Simulation summary

Q: What does DFT-r2SCAN give for Hf3Ti2In3 (space group P6_3/mcm, no. 193)?
A: The cell parameter a is 8.268 angstrom and the length of lattice vector c is 5.589 angstrom.